We ran HSE06 hybrid DFT on substitutional Cd on the Mg site (CdMg) (site 2 of 6) in orthorhombic CuYMg₄ (Cmmm) (1 in 32) and found that its DOS near EF (about ±0.4 eV) is 0.447 states/eV per atom.
When the neutral Zr vacancy (VZr) (site 3 of 5) in monoclinic Zr₅Hf₂C₃N₄ (Cm) (42-atom cell) is calculated with r2SCAN+SOC, the DOS near EF (about ±0.4 eV) is 0.208 states/eV per atom.
When Ni3AuO (Pm-3m) is calculated with r2SCAN+rVV10, the DOS near EF (about ±0.4 eV) is 1.227 states/eV per atom.
When neutral Cu on the Ge site (CuGe) in monoclinic Cu₂GeSTe₂ (Cm) (30-atom cell) is calculated with DFT (PBEsol), the DOS near EF (about ±0.4 eV) is 0.433 states/eV per atom.
We ran DFT (PBEsol) on the neutral Na vacancy (VNa) in cubic Na₃N (Pm3̄m) (32-atom cell) and found that its DOS near EF (about ±0.4 eV) is 0.765 states/eV per atom.
When hexagonal Cd₃Pd (P6₃/mmc) is calculated with DFT (PBEsol), the DOS near EF (about ±0.4 eV) is 0.363 states/eV per atom.
When orthorhombic PdIrNb₂Si₂ (Pmc2₁) is calculated with OFR2, the DOS near EF (about ±0.4 eV) is 0.496 states/eV per atom.
We ran r2SCAN+SOC on a neutral H interstitial in Ta2AlC (R3m) (28-atom cell) and found that its DOS near EF (about ±0.4 eV) is 0.297 states/eV per atom.